DFT results

## hexacoordinate site on the (100) face of ScF3, reaction Sc* + 3 F* + SiI4(g) → Sc vacancy + ScF2I(g) + SiFI3(g) at a top Sc atom (originally bonded to 6 F), periodic surface cell, 1.62 nm² in area
ωB97M-V//r2SCAN+rVV10 results
remark: r2SCAN+rVV10 missed its lab check on which materials etch; includes a rearrangement of the surface; the vacancy's form may be peculiar to r2SCAN+rVV10
overall reaction energy, normalised to the number of atoms removed: 4.19 eV